Task: estimate the DFT-r2SCAN result for C2 Hf1 N4 Ti5 in Pmm2.
Answer: N(E) within ~0.4 eV of EF 0.346 states/eV per atom

Q: What does DFT-PBEsol give for Ir1 Ru1 in P-6m2?
A: The N(E) within ~0.4 eV of EF is 0.899 states/eV per atom.

Q: What does DFT-r2SCAN give for a neutral vacant Tl site (site 1 of 2) in Mg2 Tl1 in P31m (54-atom cell)?
A: The N(E) within ~0.4 eV of EF is 0.360 states/eV per atom.

Q: What does DFT-r2SCAN give for a neutral vacant Si site (site 6 of 8) in Pb1 Si2 in P3m1 (36-atom cell)?
A: The N(E) within ~0.4 eV of EF is 0.216 states/eV per atom.

Q: What does v2-sregTM give for an Ag substitutional on Ir in Al6 Ir1 Si2 in P31m (1 in 6) (remark: doubtful)?
A: The N(E) within ~0.4 eV of EF is 0.271 states/eV per atom.

Q: What does DFT-HSE06 give for an I substitutional on Te (site 1 of 2) in Ge1 Se2 Te3 Y6 in C2/m (1 in 9)?
A: The N(E) within ~0.4 eV of EF is 0.335 states/eV per atom.

Task: estimate the DFT-PBEsol result for Ba1 Sb2 Zn2 in I4/mmm.
Answer: N(E) within ~0.4 eV of EF 0.174 states/eV per atom

Task: estimate the optB88-vdW result for Au5 In1 in R32 (remark: doubtful).
Answer: N(E) within ~0.4 eV of EF 0.331 states/eV per atom

Q: What does DFT-r2SCAN give for a neutral Pd-on-La antisite in Ge2 La1 Mn1 Pd1 in I-4m2 (25-atom cell)?
A: The N(E) within ~0.4 eV of EF is 0.416 states/eV per atom, the spin polarization near the Fermi level is 11.61 %, the net spin magnetization integrated over the cell is 19.77 μB and the largest atomic spin magnetic moment is 3.977 μB.

Q: What does r2SCAN+SOC give for B20 PtAl in P213?
A: The N(E) within ~0.4 eV of EF is 0.213 states/eV per atom.

Task: estimate the r2SCAN+SOC result for a neutral W vacancy in Ti2WIn in P4/mmm (32-atom cell).
Answer: N(E) within ~0.4 eV of EF 0.669 states/eV per atom

Task: estimate the DFT-HSE06 result for a Zn substitutional on In (11-fold site) in Cu2 In3 in P-3m1 (1 in 18).
Answer: N(E) within ~0.4 eV of EF 0.290 states/eV per atom

Task: estimate the DFT-r2SCAN result for a Co substitutional on Pd in Ba1 Ga2 La1 Pd2 in P-3m1 (1 in 8).
Answer: N(E) within ~0.4 eV of EF 0.773 states/eV per atom

Q: What does DFT-PBEsol give for Ag3 Ca2 Sc1 in P4/mmm?
A: The N(E) within ~0.4 eV of EF is 0.729 states/eV per atom, the GH is 21.64 GPa, the Young's modulus (Voigt–Reuss–Hill average) is 57.24 GPa, the elastic constant C11 is 72.38 GPa, the elastic constant C12 is 47.03 GPa and the elastic constant C13 is 41.47 GPa.

Q: What does rVV10 give for a Sb substitutional on Te (site 3 of 4) in Mo3 Te8 Ti1 in Pmm2 (1 in 16)?
A: The N(E) within ~0.4 eV of EF is 0.530 states/eV per atom.

Q: What does r2SCAN+D3(BJ)-ATM+SOC give for SrMg2Pd in Cmcm?
A: The N(E) within ~0.4 eV of EF is 0.528 states/eV per atom.

Task: estimate the HISS result for C1 N1 Sn2 Zr4 in P-3m1.
Answer: N(E) within ~0.4 eV of EF 0.316 states/eV per atom

Q: What does DFT-r2SCAN give for P substituting for C (site 2 of 6) in HfNb7C6Si2 in P3m1 (16.7% P)?
A: The N(E) within ~0.4 eV of EF is 0.402 states/eV per atom.

Q: What does rMS-RPBEl give for a Cd substitutional on Sb (9-fold site) in Sb3 Si1 Ti2 in P-4m2 (1 in 12) (remark: doubtful: the average over energy may be far from the value at the Fermi level itself, and can even change the other way)?
A: The N(E) within ~0.4 eV of EF is 0.459 states/eV per atom.

Task: estimate the vdW-DF3-opt2 result for a Pb substitutional on Ga (3-fold site) in Ba2 Ga5 In1 Sr3 in P-6m2 (1 in 20).
Answer: N(E) within ~0.4 eV of EF 0.595 states/eV per atom

Task: estimate the DFT-PBEsol result for a neutral native Hf interstitial in C5 Hf6 in R-3m (33-atom cell).
Answer: N(E) within ~0.4 eV of EF 0.428 states/eV per atom

Q: What does DFT-r2SCAN give for Ir1 Sn4 in C2/m?
A: The N(E) within ~0.4 eV of EF is 0.325 states/eV per atom.

Task: estimate the DFT-r2SCAN result for Ni substituting for Co in Cs2CoF6 in Fm-3m (1 in 4).
Answer: N(E) within ~0.4 eV of EF 0.086 states/eV per atom, spin polarization near the Fermi level -23.68 %, net spin magnetization integrated over the cell 15 μB and largest atomic spin magnetic moment 3.451 μB

Q: What does HSE03 give for C3 Ge7 Sn2 in Cm?
A: The N(E) within ~0.4 eV of EF is 0.039 states/eV per atom.